First-principles data

Cu2MoO6 (C2/c) by r²SCAN => volume per atom 13.7 Å3/atom
Mn3AlAs3 (manganese aluminum arsenide) (C222_1) by r2SCAN+rVV10 => volume per atom 20.8 Å3/atom
Mn6CoGe (manganese cobalt germanide) (Amm2) by r²SCAN => ρ 6.96 g/cm³, energy relative to the most stable decomposition products 75 meV atom⁻¹, cohesive energy per atom 3.59 eV atom⁻¹, Fermi-level density of states 0.50 per eV per atom
V-Pt-Ga compound V4PtGa3 (P-4m2) by PBEsol => net magnetization 0.00 μ_B/atom
Be2B6O11 (P-1) by r²SCAN => theoretical min. direct gap 7.63 eV
K2Pd3Ge (potassium palladium germanide) (R-3m) by r²SCAN => ρ 6.58 g/cm³, cohesive energy per atom 3.22 eV atom⁻¹, Fermi-level density of states 0.412 per eV per atom
AgAuRu2Se5 (silver gold ruthenium selenide) (Pc) by r2SCAN+rVV10 => net magnetization 0.00 μ_B/atom
Ba2AgTaO5 (barium silver tantalum oxide) (Cmmm) by r²SCAN => net magnetization 0.00 μ_B/atom
Mn2B5 (manganese boride) (P6_3/mmc), (10-10)-oriented surface, treated as non-magnetic by r²SCAN => surface energy per unit area 3.10 J/m²
CsCl-type CuSc by derived from VASP (r2SCAN) and from the RPA on formation and cohesion (on r2SCAN's orbitals) => formation energy difference (RPA − DFT) 0.00 eV atom⁻¹
PbIn2S4 (lead indium sulfide) (Cmcm) by r²SCAN => net magnetization 0.00 μ_B/atom
Mg4Co8Si16O40CNF9 (P1) by r2SCAN+U+rVV10 (remark: the magnetic order is undecided) => net magnetization 0.30 μ_B/atom
terbium ruthenate pyrochlore by r²SCAN (remark: 4f moments left out; the magnetic order is undecided) => net magnetization 0.00 μ_B/atom
Y2Si3O3N4 (P-42_1m) by r²SCAN => ρ 4.30 g/cm³, energy relative to the most stable decomposition products 26 meV atom⁻¹, cohesive energy per atom 6.50 eV atom⁻¹
MnCoIr2 (P4/mmm) by r²SCAN => net magnetization 0.00 μ_B/atom
Ti3Mn3SnGe2 (titanium manganese tin germanide) (P-62m) by r²SCAN => B0 105 GPa
NaLiS (sodium lithium sulfide) (P6_3/mmc) by AFQMC on cohesion (against r2SCAN+rVV10) => AFQMC correction to the cohesive energy -0.02 eV atom⁻¹
BiSnCl5 (Cc) by r2SCAN+rVV10 => net magnetization 0.00 μ_B/atom
TiV2Si (titanium vanadium silicide) (P4_2/mmc) by PBEsol => B0 181 GPa
Hf3WN6 (P1), no spin by r²SCAN => volume per atom 12.3 Å3/atom
Mo-Fe-Al compound Mo2FeAl8 (C2/m) by r²SCAN => volume per atom 14.6 Å3/atom
Al2WO5 (aluminum tungsten oxide) (C2) by r²SCAN => ρ 6.95 g/cm³, energy relative to the most stable decomposition products 66 meV atom⁻¹, cohesive energy per atom 6.47 eV atom⁻¹, Fermi-level density of states 0.05 per eV per atom
iron dinitride (Pa-3) by HSE06 => theoretical bandgap energy 0.00 eV
CrGeMoO6 (P-42_1m) by r2SCAN+U => net magnetization 0.00 μ_B/atom